Simulation summary

| formula | symmetry | system | method | result |
|---|---|---|---|---|
| Ti₂Pt₂AlP | R3m, #160 | - | PBE | lattice parameter along the a axis 4.189 Å; unit cell dimension c 20.64 Å |
| ordered K0.5Na0.5MgF3 | P4/mmm | Rb dopant on a K site, site fraction 1/4 | PBEsol | lattice parameter along the a axis 3.959 Å; unit cell dimension c 7.914 Å; avg. dopant–NN distance (12 neighbors) 2.853 Å; relative variation of the volume per atom 0.671 % |
| CuAu-ordered In₀.₅Ga₀.₅Sb | P4̄m2, #115 | - | PBEsol | lattice parameter along the a axis 4.468 Å; unit cell dimension c 6.326 Å |
| PdNb₂O₃S₃ | Cm, #8 | - | r2SCAN+D3(BJ) | lattice parameter along the a axis 11.24 Å; lattice constant b 3.064 Å; unit cell dimension c 9.334 Å |